Relaxed structures from a DFT study of these cases:
- an N vacancy with added 2 H near the interface of Si3N4 on the polar faces of GaN
- an N vacancy near the interface of Si3N4 on the polar faces of GaN

They can include metastable forms and reference structures, such as a clean host or a free molecule. Learned potentials proposed many of the starting structures, and made any amorphous part.

A periodic cell (Ga75H23N145Si50, charge +2, net moment 1 μB), relaxed in r2SCAN:
293
Lattice="11.4786 0 0 -0.4415 11.4701 0 -0.2932 -0.2245 23.9293" pbc="T T T"
H 7.238 10.339 0.02
N 10.158 1.252 0.44
N 0.038 6.646 0.543
N 9.186 4.425 0.693
N 1.683 0.449 0.839
N 6.989 2.006 0.819
N 3.84 2.736 0.838
N 0.762 3.582 0.832
N 6.126 5.015 0.782
N 2.179 8.876 0.836
N 10.545 9.655 0.77
N 4.306 11.11 0.789
N 3.071 5.801 0.923
N 8.305 7.375 0.935
N 5.266 8.103 0.915
N 7.42 10.435 1.009
Ga 8.746 2.52 1.227
Ga 0.399 1.696 1.34
Ga 10.142 7.86 1.318
Ga 9.24 10.996 1.291
Ga 6.53 0.306 1.424
Ga 3.37 0.926 1.428
Ga 5.681 3.206 1.404
Ga 2.576 4.094 1.446
Ga 10.957 4.896 1.401
Ga 4.763 6.295 1.432
Ga 1.778 7.053 1.355
Ga 0.846 10.2 1.367
Ga 7.848 5.578 1.453
Ga 7.005 8.648 1.534
Ga 3.921 9.365 1.494
N 0.354 1.752 3.326
N 8.8 2.527 3.264
N 10.971 4.85 3.329
N 1.68 7.112 3.347
N 10.111 7.875 3.294
N 9.233 10.959 3.283
N 6.542 0.237 3.388
N 3.469 0.98 3.384
N 5.646 3.314 3.391
N 2.559 4.015 3.392
N 7.874 5.579 3.402
N 3.918 9.4 3.442
N 0.83 10.137 3.354
N 4.81 6.382 3.469
N 7.016 8.655 3.46
Ga 7.017 2.039 3.932
Ga 9.224 4.281 3.944
Ga 1.682 0.467 3.964
Ga 10.094 1.256 3.977
Ga 3.884 2.76 4.008
Ga 0.797 3.514 3.976
Ga 6.108 5.076 4.012
Ga 2.987 5.814 3.957
Ga -0.065 6.619 3.993
Ga 8.367 7.374 3.972
Ga 2.119 8.872 4.013
Ga 10.544 9.673 3.954
Ga 7.474 10.48 3.976
Ga 4.349 11.213 3.999
Ga 5.258 8.161 4.07
N 1.682 0.451 5.947
N 10.075 1.237 5.947
N 7.014 2.051 5.916
N 0.781 3.467 5.937
N 9.251 4.271 5.908
N 2.847 5.728 5.919
N 8.336 7.427 5.927
N 10.566 9.681 5.923
N 7.478 10.467 5.935
N 4.395 11.402 5.938
N 3.853 2.757 5.963
N 5.875 5.035 5.991
N -0.146 6.58 5.95
N 2.148 8.828 5.963
H 4.14 10.527 6.382
Ga 6.99 8.71 6.545
Ga 6.631 0.279 6.602
Ga 3.381 1.029 6.636
Ga 0.355 1.705 6.627
Ga 8.764 2.505 6.598
Ga 5.6 3.164 6.611
Ga 2.511 3.97 6.618
Ga 11.028 4.76 6.598
Ga 8.301 5.696 6.632
Ga 1.607 7.047 6.594
Ga 10.131 7.957 6.61
Ga 0.86 10.152 6.63
Ga 9.247 10.931 6.614
Ga 4.51 6.231 6.688
Ga 3.944 8.614 6.673
H 6.502 5.266 6.761
N 6.552 0.183 8.542
N 8.753 2.487 8.54
N 5.658 3.209 8.543
N 10.988 4.775 8.541
N 7.884 5.559 8.476
N 1.702 7.062 8.532
N 10.1 7.901 8.546
N 6.97 8.608 8.479
N 3.917 9.29 8.495
N 3.44 0.944 8.571
N 0.38 1.705 8.595
N 2.56 3.987 8.569
N 4.771 6.227 8.604
N 0.826 10.127 8.589
N 9.213 10.893 8.566
Ga 8.327 7.368 9.138
Ga 4.321 11.105 9.14
Ga 10.081 1.21 9.212
Ga 6.991 1.961 9.21
Ga 3.885 2.726 9.248
Ga 9.214 4.27 9.159
Ga 6.123 4.969 9.197
Ga -0.07 6.587 9.16
Ga 5.244 8.036 9.191
Ga 2.13 8.835 9.23
Ga 7.441 10.389 9.192
Ga 1.7 0.422 9.297
Ga 0.82 3.484 9.271
Ga 2.97 5.761 9.251
Ga 10.551 9.678 9.306
N 8.336 7.366 11.033
N 10.055 1.229 11.141
N 9.193 4.331 11.06
N 6.147 4.961 11.122
N -0.067 6.62 11.066
N 5.248 8.022 11.096
N 7.426 10.377 11.148
N 4.277 11.061 11.077
N 6.989 1.944 11.159
N 3.893 2.737 11.184
N 2.993 5.78 11.171
N 2.15 8.814 11.174
N 1.708 0.407 11.258
N 0.819 3.508 11.253
N 10.551 9.73 11.319
Ga 6.466 0.136 11.718
Ga 8.77 2.55 11.717
Ga 10.959 4.854 11.681
Ga 7.87 5.614 11.742
Ga 4.791 6.226 11.729
Ga 10.089 7.887 11.747
Ga 6.998 8.578 11.726
Ga 5.663 3.19 11.808
Ga 1.668 7.038 11.839
Ga 3.931 9.265 11.77
Ga 3.481 0.931 11.865
Ga 0.345 1.687 11.87
Ga 9.121 10.988 11.893
Ga 2.596 4.026 11.958
Ga 0.931 10.087 12.027
H 3.701 1.06 13.432
H 0.208 1.487 13.402
N 6.104 -0.008 13.547
N 8.945 2.943 13.557
N 10.793 5.19 13.599
N 8.084 5.769 13.642
N 5.021 6.087 13.611
N 9.996 7.812 13.634
N 6.986 8.273 13.601
N 1.4 7.118 13.747
N 4.061 8.671 13.744
N 2.954 4.266 13.813
N 9.034 -0.028 13.927
N 5.582 3.117 13.875
H -0.016 4.526 14.027
N 1.567 9.805 13.955
H 6.554 3.369 14.095
Si 9.149 4.563 14.1
H 4.265 9.605 14.135
Si 8.403 7.413 14.167
Si 5.498 7.598 14.209
Si -0.218 6.829 14.281
Si 4.559 4.637 14.375
H 0.453 2.649 14.47
Si 2.384 8.326 14.493
H 9.333 10.949 14.486
Si 5.623 1.318 14.603
Si 6.966 11.152 14.618
Si 8.847 1.701 14.719
N 0.552 3.396 15.161
N 7.272 1.353 15.284
Si 2.177 3.897 15.286
Si 0.899 10.594 15.253
N 1.53 0.8 15.506
N 10.674 10.639 15.676
N 9.201 4.315 15.763
N 4.666 0.453 15.908
N 10.105 1.827 15.911
N 3.376 2.732 15.858
N 5.697 7.639 15.914
N 8.472 7.851 15.865
N 6.593 10.161 15.93
N -0.386 6.782 16.023
N 4.718 4.826 16.098
Si 10.616 3.452 16.189
N 2.809 8.036 16.174
Si -0.094 0.798 16.286
Si 3.027 1.17 16.287
H 9.035 5.102 16.378
N 1.958 5.25 16.406
Si 7.042 8.578 16.454
Si 9.808 7.579 16.909
Si 4.378 7.921 16.91
N 1.293 10.02 16.892
Si 5.279 10.856 16.928
Si 4.546 3.335 16.995
H 6.437 2.06 17.083
Si 3.453 5.388 17.213
Si 0.505 5.746 17.164
Si -0.36 10.19 17.299
N 4.252 9.572 17.535
N 11.077 4.206 17.625
Si 2.515 9.166 17.609
N 5.705 2.356 17.733
N 2.602 1.344 17.936
H 6.811 6.041 17.853
N 10.307 8.911 17.945
N -0.137 0.309 18.005
N 9.399 6.429 18.098
N 4.068 6.694 18.11
N 6.861 0.113 18.179
N 3.503 3.997 18.209
N 7.089 8.76 18.163
H 2.054 0.604 18.348
N 0.609 6.746 18.596
H 8.746 2.138 18.655
Si 7.929 5.988 18.808
Si 2.674 2.726 18.943
Si 7.38 10.354 18.888
N 9.646 2.202 19.124
Si 10.066 3.883 19.065
Si 5.926 1.268 19.162
N 2.112 8.852 19.343
Si 10.366 0.681 19.417
N 8.36 4.424 19.353
Si 10.57 6.51 19.381
N 8.985 10.668 19.509
Si 10.117 9.295 19.649
Si 6.504 8.121 19.728
Si 4.28 6.277 19.834
Si 1.611 7.269 19.945
N 4.985 -0.066 19.965
N 1.297 3.027 19.968
N 3.807 2.305 20.141
N 10.932 4.978 20.089
N 5.433 4.904 20.183
N 2.569 5.859 20.28
N 7.502 6.86 20.262
N 9.904 7.771 20.327
N 4.896 7.923 20.283
N 6.644 9.751 20.327
N 6.402 2.472 20.385
Si 7.116 4.038 20.446
N 2.147 0.319 20.518
Si 1.133 4.656 20.612
N -0.024 9.889 20.607
Si 1.721 10.064 20.59
Si 3.78 0.742 20.803
Si 4.898 3.37 20.763
Si 4.785 9.733 20.811
N 10.992 0.941 21.139
Si 1.134 1.599 21.055
H -0.385 10.701 21.123
Si 8.697 7.379 21.477
H 0.172 8.242 21.526
N 0.712 7.377 21.569
N 3.142 9.876 21.69
Si 7.266 10.095 21.921
N 8.365 0.291 22.142
N 7.361 4.313 22.191
N 0.786 4.839 22.329
N 8.21 8.749 22.343
H 7.55 0.85 22.418
N 4.52 3.649 22.426
N 9.551 6.036 22.375
N 5.537 10.147 22.42
N 4.081 0.945 22.484
Si 9.803 1.271 22.479
N 1.676 2.305 22.543
N 10.117 3.046 22.524
H 5.491 6.146 22.579
Si -0.157 6.246 22.637
Si 8.97 4.411 22.834
Si 5.784 4.744 22.943
Si 3.43 2.417 23.039
Si 0.381 3.36 23.034
Si 4.054 10.831 22.956
H 1.957 8.652 23.743
H 10.183 9.416 23.677
H 7.955 7.302 23.85
H 4.998 7.922 23.822

A periodic cell (Ga75H23N145Si50, charge +1), relaxed in r2SCAN:
293
Lattice="11.4786 0 0 -0.4415 11.4701 0 -0.2932 -0.2245 23.9293" pbc="T T T"
N 10.174 1.265 0.431
N 0.051 6.645 0.541
N 9.194 4.425 0.684
N 1.691 0.453 0.842
N 6.995 2.026 0.788
N 3.844 2.742 0.838
N 0.768 3.59 0.836
N 6.129 5.02 0.764
N 2.184 8.876 0.834
N 10.565 9.659 0.758
N 4.31 11.121 0.783
N 3.074 5.804 0.884
N 8.333 7.36 0.897
N 5.281 8.113 0.882
N 7.442 10.478 0.98
Ga 8.748 2.528 1.238
Ga 10.163 7.863 1.309
Ga 9.272 11.011 1.275
Ga 6.529 0.333 1.411
Ga 3.374 0.935 1.442
Ga 0.413 1.706 1.353
Ga 5.688 3.217 1.408
Ga 10.956 4.895 1.415
Ga 7.849 5.572 1.442
Ga 4.765 6.301 1.415
Ga 1.792 7.051 1.367
Ga 7.047 8.667 1.439
Ga 0.86 10.204 1.385
Ga 2.586 4.108 1.458
Ga 3.929 9.368 1.479
N 0.371 1.766 3.333
N 8.802 2.531 3.265
N 10.963 4.851 3.339
N 10.152 7.875 3.273
N 9.284 10.988 3.254
N 6.538 0.263 3.362
N 3.475 0.987 3.393
N 5.646 3.319 3.378
N 2.565 4.026 3.399
N 7.865 5.565 3.366
N 4.81 6.39 3.416
N 1.7 7.109 3.356
N 7.114 8.687 3.355
N 3.923 9.405 3.415
N 0.843 10.141 3.365
Ga 7.012 2.058 3.95
Ga 8.421 7.328 3.915
Ga 7.516 10.552 3.879
Ga 1.69 0.473 3.984
Ga 10.11 1.278 3.987
Ga 3.895 2.771 4.027
Ga 0.8 3.53 3.998
Ga 9.206 4.289 3.982
Ga 6.086 5.088 4.041
Ga 3.012 5.82 3.992
Ga -0.045 6.615 4.006
Ga 5.282 8.164 3.988
Ga 2.135 8.872 4.03
Ga 10.555 9.671 3.964
Ga 4.356 11.21 3.994
Ga 6.835 8.667 5.752
N 6.995 2.046 5.925
N 9.16 4.309 5.935
N 2.902 5.723 5.944
N 8.303 7.385 5.89
N 10.538 9.658 5.929
N 7.477 10.484 5.871
N 4.387 11.361 5.936
N 1.684 0.458 5.963
N 10.07 1.234 5.953
N 3.882 2.776 5.98
N 0.75 3.493 5.954
N 6.042 5.115 5.991
N -0.151 6.58 5.954
N 2.115 8.832 5.978
H 4.108 10.466 6.317
Ga 6.619 0.264 6.593
Ga 3.404 1.035 6.639
Ga 0.349 1.719 6.63
Ga 8.752 2.52 6.589
Ga 5.647 3.283 6.606
Ga 2.507 3.983 6.618
Ga 10.93 4.781 6.596
Ga 7.832 5.606 6.568
Ga 1.605 7.015 6.592
Ga 10.048 7.909 6.597
Ga 0.83 10.146 6.633
Ga 9.22 10.911 6.603
Ga 4.629 6.26 6.707
Ga 3.849 8.515 6.799
H 6.978 8.664 7.723
N 6.546 0.178 8.546
N 8.744 2.489 8.542
N 10.973 4.78 8.548
N 7.86 5.563 8.508
N 1.698 7.067 8.542
N 10.084 7.899 8.549
N 3.437 0.949 8.579
N 0.372 1.709 8.601
N 5.653 3.219 8.553
N 2.547 3.985 8.577
N 3.891 9.307 8.571
N 0.805 10.132 8.6
N 9.196 10.897 8.567
N 4.765 6.208 8.667
N 6.966 8.608 8.735
Ga 9.188 4.291 9.141
Ga 10.072 1.219 9.206
Ga 6.98 1.97 9.2
Ga 3.884 2.735 9.241
Ga 6.13 4.976 9.216
Ga -0.078 6.588 9.154
Ga 8.355 7.308 9.179
Ga 4.311 11.113 9.161
Ga 1.693 0.428 9.295
Ga 0.805 3.493 9.263
Ga 2.967 5.755 9.254
Ga 5.18 8.011 9.258
Ga 2.1 8.843 9.258
Ga 10.529 9.673 9.3
Ga 7.445 10.437 9.253
N 10.049 1.231 11.144
N 9.184 4.333 11.063
N -0.073 6.626 11.07
N 8.338 7.361 11.077
N 4.272 11.073 11.103
N 6.982 1.946 11.163
N 3.885 2.741 11.188
N 6.14 4.959 11.158
N 2.981 5.781 11.185
N 5.233 8.024 11.156
N 2.136 8.818 11.201
N 7.422 10.39 11.196
N 1.702 0.412 11.266
N 0.81 3.512 11.256
N 10.541 9.734 11.329
Ga 6.458 0.149 11.738
Ga 8.763 2.556 11.714
Ga 10.947 4.857 11.674
Ga 4.779 6.219 11.748
Ga 6.996 8.579 11.746
Ga 5.656 3.192 11.809
Ga 7.863 5.606 11.762
Ga 1.659 7.036 11.848
Ga 10.087 7.89 11.762
Ga 3.918 9.278 11.795
Ga 3.474 0.942 11.873
Ga 0.338 1.695 11.867
Ga 9.122 10.997 11.909
Ga 2.587 4.028 11.956
Ga 0.917 10.094 12.032
H 3.704 1.074 13.444
H 0.197 1.494 13.402
N 6.098 -0.004 13.567
N 8.941 2.942 13.564
N 10.789 5.191 13.603
N 5.009 6.09 13.633
N 6.984 8.274 13.624
N 8.079 5.767 13.667
N 9.996 7.814 13.653
N 2.952 4.261 13.819
N 1.398 7.116 13.762
N 4.054 8.676 13.771
N 9.031 -0.02 13.947
N 5.577 3.115 13.889
H -0.017 4.527 14.02
N 1.562 9.804 13.968
H 6.551 3.369 14.102
Si 9.148 4.562 14.108
Si 8.402 7.411 14.178
Si 5.493 7.6 14.221
H 4.256 9.609 14.166
Si -0.221 6.827 14.289
Si 4.555 4.634 14.383
H 0.45 2.651 14.471
Si 2.378 8.326 14.505
H 9.329 10.955 14.505
Si 5.616 1.323 14.613
Si 6.963 11.159 14.632
Si 8.842 1.705 14.728
N 0.552 3.393 15.167
N 7.268 1.359 15.3
Si 2.175 3.895 15.289
Si 0.897 10.594 15.262
N 1.526 0.801 15.513
N 10.672 10.64 15.686
N 9.203 4.314 15.772
N 4.662 0.453 15.921
N 10.102 1.829 15.921
N 3.372 2.731 15.867
N 5.694 7.639 15.928
N 8.472 7.852 15.878
N 6.59 10.163 15.941
N -0.386 6.781 16.033
N 4.716 4.824 16.108
Si 10.617 3.452 16.194
N 2.803 8.036 16.19
Si -0.096 0.8 16.292
Si 3.023 1.169 16.294
H 9.04 5.104 16.382
N 1.958 5.249 16.411
Si 7.04 8.579 16.46
Si 9.81 7.58 16.916
Si 4.375 7.922 16.921
N 1.292 10.026 16.903
Si 5.276 10.857 16.936
Si 4.542 3.335 17.002
H 6.435 2.062 17.084
Si 3.452 5.388 17.218
Si 0.507 5.746 17.169
Si -0.36 10.193 17.308
N 4.25 9.573 17.545
N 11.081 4.204 17.63
Si 2.512 9.167 17.617
N 5.703 2.357 17.737
N 2.595 1.344 17.941
H 6.816 6.042 17.853
N -0.138 0.312 18.013
N 10.309 8.912 17.952
N 9.403 6.429 18.105
N 4.067 6.693 18.117
N 6.862 0.115 18.184
N 3.499 3.998 18.215
N 7.091 8.762 18.168
H 2.047 0.605 18.355
N 0.613 6.745 18.601
H 8.75 2.137 18.654
Si 7.932 5.988 18.81
Si 2.672 2.726 18.946
Si 7.381 10.356 18.89
N 9.647 2.202 19.13
Si 10.068 3.883 19.068
Si 5.925 1.27 19.164
N 2.112 8.852 19.35
Si 10.367 0.682 19.425
N 8.362 4.423 19.351
Si 10.575 6.509 19.385
N 8.986 10.669 19.514
Si 6.507 8.122 19.732
Si 10.119 9.296 19.655
Si 4.283 6.275 19.838
N 4.983 -0.066 19.964
N 1.299 3.027 19.973
Si 1.614 7.269 19.952
N 3.813 2.303 20.134
N 10.935 4.976 20.09
N 5.437 4.902 20.177
N 2.573 5.859 20.285
N 7.506 6.861 20.263
N 9.911 7.771 20.328
N 4.9 7.922 20.288
N 6.644 9.753 20.327
N 6.405 2.471 20.385
Si 7.121 4.036 20.447
N 2.148 0.32 20.521
Si 1.135 4.655 20.617
N -0.023 9.891 20.614
Si 1.722 10.066 20.597
Si 3.781 0.744 20.803
Si 4.9 3.369 20.761
Si 4.787 9.737 20.813
N 10.995 0.94 21.141
Si 1.136 1.6 21.061
H -0.383 10.706 21.127
Si 8.704 7.38 21.475
H 0.175 8.241 21.529
N 0.718 7.377 21.572
N 3.144 9.88 21.691
Si 7.271 10.097 21.918
N 8.37 0.295 22.14
N 7.368 4.314 22.184
N 0.79 4.839 22.328
N 8.218 8.754 22.33
H 7.558 0.851 22.431
N 4.52 3.652 22.418
N 9.559 6.037 22.371
N 5.539 10.154 22.416
N 4.084 0.951 22.48
Si 9.809 1.276 22.488
N 1.679 2.307 22.545
N 10.126 3.05 22.515
H 5.496 6.142 22.559
Si -0.148 6.246 22.646
Si 8.977 4.41 22.833
Si 5.787 4.744 22.936
Si 3.433 2.421 23.044
Si 0.386 3.364 23.041
Si 4.057 10.839 22.958
H 1.946 8.647 23.74
H 10.221 9.424 23.665
H 8.008 7.244 23.81
H 4.988 7.928 23.789
H 6.973 10.24 23.917

A periodic cell (Ga75H23N145Si50, charge +1), relaxed in r2SCAN:
293
Lattice="11.4786 0 0 -0.4415 11.4701 0 -0.2932 -0.2245 23.9293" pbc="T T T"
H 7.269 10.341 0.012
N 10.173 1.253 0.438
N 0.052 6.648 0.549
N 9.203 4.423 0.682
N 1.694 0.449 0.834
N 7.008 2.002 0.784
N 3.845 2.737 0.833
N 0.776 3.585 0.835
N 6.135 5.02 0.781
N 2.192 8.876 0.846
N 10.56 9.655 0.774
N 4.317 11.114 0.789
N 3.091 5.807 0.928
N 8.321 7.386 0.913
N 5.281 8.106 0.915
N 7.439 10.438 1.002
Ga 8.756 2.523 1.234
Ga 0.414 1.697 1.348
Ga 10.152 7.862 1.334
Ga 9.257 10.996 1.3
Ga 6.549 0.308 1.42
Ga 3.378 0.929 1.435
Ga 5.696 3.195 1.382
Ga 10.967 4.894 1.412
Ga 7.871 5.59 1.429
Ga 1.794 7.052 1.377
Ga 0.859 10.201 1.379
Ga 2.592 4.103 1.461
Ga 4.776 6.31 1.468
Ga 7.021 8.65 1.539
Ga 3.939 9.365 1.505
N 0.367 1.757 3.328
N 8.811 2.53 3.26
N 10.982 4.85 3.335
N 10.118 7.871 3.302
N 9.252 10.964 3.282
N 6.559 0.242 3.377
N 3.473 0.992 3.386
N 5.653 3.288 3.351
N 2.571 4.025 3.403
N 7.903 5.58 3.353
N 1.699 7.11 3.365
N 7.044 8.665 3.443
N 3.932 9.412 3.437
N 0.837 10.141 3.36
N 4.836 6.407 3.506
Ga 7.029 2.039 3.938
Ga 6.136 5.048 3.935
Ga 1.691 0.471 3.975
Ga 10.105 1.259 3.981
Ga 3.899 2.771 4.018
Ga 0.806 3.519 3.993
Ga 9.229 4.289 3.966
Ga 3.018 5.819 3.996
Ga -0.055 6.619 4.004
Ga 8.365 7.364 3.994
Ga 2.139 8.882 4.017
Ga 10.551 9.667 3.967
Ga 7.491 10.482 3.978
Ga 4.362 11.225 3.992
Ga 5.298 8.216 4.16
N 4.845 -0.025 5.925
N 10.08 1.225 5.947
N 7.019 2.068 5.917
N 9.232 4.283 5.922
N 6.243 4.99 5.895
N 2.803 5.675 5.944
N 8.282 7.381 5.943
N 10.56 9.654 5.933
N 7.488 10.483 5.932
N 1.695 0.46 5.957
N 3.888 2.796 5.976
N 0.754 3.46 5.95
H 5.771 5.892 6.025
N -0.155 6.582 5.954
N 2.16 8.842 5.96
H 4.164 10.544 6.323
Ga 6.92 8.711 6.485
Ga 6.639 0.295 6.594
Ga 3.402 1.053 6.638
Ga 0.349 1.7 6.629
Ga 8.777 2.513 6.588
Ga 5.646 3.247 6.617
Ga 2.484 3.943 6.635
Ga 10.977 4.772 6.598
Ga 7.973 5.572 6.585
Ga 1.583 7.072 6.589
Ga 10.058 7.91 6.602
Ga 4.008 8.655 6.65
Ga 0.86 10.147 6.624
Ga 9.245 10.917 6.61
Ga 4.211 6.398 6.957
N 6.554 0.181 8.539
N 8.755 2.483 8.54
N 7.868 5.543 8.507
N 1.703 7.05 8.543
N 10.088 7.891 8.547
N 6.947 8.591 8.457
N 3.925 9.307 8.512
N 3.439 0.946 8.575
N 0.372 1.69 8.601
N 5.658 3.203 8.551
N 2.542 3.965 8.592
N 10.985 4.769 8.55
N 0.826 10.119 8.589
N 9.207 10.881 8.567
N 4.74 6.163 8.749
Ga 9.202 4.281 9.149
Ga 8.309 7.344 9.11
Ga 4.323 11.107 9.139
Ga 10.07 1.2 9.207
Ga 6.995 1.954 9.203
Ga 6.144 4.947 9.216
Ga -0.084 6.583 9.155
Ga 5.235 8.027 9.202
Ga 2.141 8.83 9.219
Ga 7.429 10.364 9.171
Ga 1.7 0.414 9.292
Ga 3.888 2.722 9.253
Ga 0.798 3.467 9.274
Ga 2.919 5.718 9.328
Ga 10.545 9.662 9.289
N 8.328 7.36 11.026
N 10.051 1.221 11.142
N 9.193 4.323 11.064
N -0.072 6.616 11.069
N 5.242 8.016 11.113
N 7.42 10.366 11.14
N 4.274 11.061 11.084
N 6.988 1.936 11.162
N 3.891 2.733 11.195
N 6.148 4.945 11.153
N 2.971 5.769 11.227
N 2.147 8.808 11.176
N 1.707 0.403 11.262
N 0.812 3.496 11.265
N 10.549 9.722 11.314
Ga 6.466 0.128 11.713
Ga 8.768 2.546 11.713
Ga 10.954 4.848 11.679
Ga 7.871 5.608 11.74
Ga 4.789 6.214 11.732
Ga 10.077 7.881 11.737
Ga 6.996 8.569 11.724
Ga 5.664 3.182 11.814
Ga 3.927 9.263 11.769
Ga 3.482 0.927 11.867
Ga 0.338 1.676 11.871
Ga 1.653 7.042 11.852
Ga 9.116 10.977 11.873
Ga 2.585 4.007 11.977
Ga 0.926 10.082 12.017
H 3.716 1.062 13.439
H 0.2 1.476 13.406
N 6.104 -0.017 13.548
N 8.944 2.937 13.56
N 10.792 5.188 13.603
N 8.084 5.766 13.648
N 5.015 6.083 13.621
N 9.993 7.81 13.633
N 6.984 8.27 13.605
N 2.952 4.255 13.829
N 1.395 7.119 13.761
N 4.058 8.666 13.752
N 9.03 -0.031 13.928
N 5.579 3.108 13.887
H -0.015 4.526 14.027
N 1.568 9.804 13.959
H 6.551 3.36 14.105
Si 9.148 4.558 14.1
H 4.263 9.602 14.138
Si 8.401 7.409 14.166
Si 5.496 7.593 14.21
Si -0.224 6.828 14.282
Si 4.557 4.631 14.381
H 0.451 2.646 14.472
Si 2.382 8.326 14.498
H 9.33 10.943 14.48
Si 5.617 1.31 14.599
Si 6.965 11.147 14.618
Si 8.843 1.694 14.717
N 0.551 3.389 15.168
N 7.268 1.347 15.285
Si 2.175 3.888 15.297
Si 0.9 10.591 15.254
N 1.53 0.798 15.511
N 10.676 10.636 15.679
N 9.199 4.312 15.765
N 4.665 0.447 15.913
N 10.1 1.822 15.914
N 3.373 2.727 15.871
N 5.697 7.635 15.918
N 8.472 7.848 15.868
N 6.593 10.157 15.933
N -0.388 6.779 16.027
N 4.718 4.82 16.106
Si 10.611 3.447 16.191
N 2.808 8.033 16.181
Si -0.095 0.795 16.287
Si 3.027 1.163 16.294
H 9.039 5.103 16.376
N 1.958 5.244 16.414
Si 7.042 8.574 16.455
Si 9.808 7.577 16.911
Si 4.379 7.918 16.913
N 1.295 10.02 16.897
Si 5.28 10.853 16.93
Si 4.546 3.33 17.001
H 6.435 2.053 17.079
Si 3.454 5.384 17.219
Si 0.504 5.744 17.166
Si -0.357 10.189 17.302
N 4.254 9.569 17.539
N 11.075 4.202 17.625
Si 2.516 9.163 17.612
N 5.707 2.351 17.734
N 2.603 1.338 17.943
H 6.815 6.038 17.854
N 10.309 8.91 17.947
N -0.137 0.308 18.008
N 9.402 6.428 18.101
N 4.07 6.691 18.113
N 6.865 0.111 18.18
N 3.505 3.994 18.215
N 7.093 8.758 18.164
H 2.058 0.598 18.359
N 0.612 6.743 18.598
H 8.749 2.134 18.657
Si 7.933 5.985 18.81
Si 2.676 2.723 18.947
Si 7.383 10.352 18.888
N 9.649 2.199 19.126
Si 10.068 3.88 19.066
Si 5.931 1.266 19.163
N 2.115 8.849 19.345
Si 10.37 0.679 19.421
N 8.363 4.421 19.354
Si 10.573 6.508 19.383
N 8.988 10.666 19.511
Si 6.509 8.12 19.731
Si 10.121 9.293 19.651
Si 4.284 6.274 19.837
Si 1.614 7.267 19.949
N 4.988 -0.066 19.963
N 1.298 3.024 19.969
N 3.81 2.304 20.144
N 10.936 4.974 20.089
N 5.437 4.902 20.179
N 2.573 5.857 20.281
N 7.507 6.859 20.263
N 9.91 7.769 20.327
N 4.901 7.921 20.285
N 6.647 9.751 20.326
N 6.406 2.472 20.383
N 2.151 0.317 20.52
Si 7.121 4.037 20.45
Si 1.135 4.653 20.616
N -0.02 9.888 20.607
Si 1.725 10.063 20.594
Si 3.784 0.74 20.806
Si 4.902 3.369 20.764
Si 4.79 9.734 20.813
N 10.996 0.936 21.139
Si 1.137 1.597 21.058
H -0.381 10.701 21.122
Si 8.705 7.377 21.478
H 0.177 8.24 21.528
N 0.718 7.375 21.57
N 3.147 9.878 21.689
Si 7.271 10.098 21.92
N 8.372 0.292 22.146
N 7.368 4.315 22.189
N 0.792 4.838 22.33
N 8.218 8.752 22.331
N 4.525 3.65 22.424
N 9.562 6.036 22.373
N 5.541 10.149 22.416
H 7.566 0.839 22.471
N 4.087 0.945 22.483
Si 9.812 1.268 22.49
N 1.681 2.305 22.541
N 10.13 3.044 22.517
H 5.495 6.145 22.569
Si -0.147 6.247 22.65
Si 8.981 4.408 22.833
Si 5.787 4.749 22.948
Si 3.433 2.417 23.04
Si 0.389 3.361 23.04
Si 4.061 10.833 22.963
H 10.201 9.414 23.681
H 7.977 7.333 23.832
H 5.008 7.911 23.823
H 1.965 8.646 23.753
